Computed values

1. product complex (PC) for the ligand exchange PtH(CH3)(CO)2(g) + AlH3(g) → PtH2(CO)2(g) + AlH2(CH3)(g), total electron spin 0: ωB97X-D3(BJ) Pt-C bond length (bond that breaks during the reaction) 3.91 Å, Mayer bond order of the Pt–C bond broken in the reaction 0.00, Al-H bond length (bond that breaks during the reaction) 1.85 Å, Mayer bond order of the Al–H bond broken in the reaction 0.41, r(Pt–H) for the bond made in the reaction 1.75 Å, bond order (Mayer) of the Pt–H bond formed on going from reactants to products 0.48